A Pb-on-Mg substitution in magnesia (space group Fm-3m) (charge +1, spin 1/2, about Oh symmetry, nucleus: Pb with 6 O at 2.24 Å, part of the defect and with the most spin) was studied in r2SCAN on HSE06 geometries (remark: the isotropic part lacks core polarization), where its Fermi-contact hyperfine coupling of ²⁰⁷Pb equals 41213 MHz and its b for ²⁰⁷Pb (A∥ = a + 2b) equals 0.00 MHz.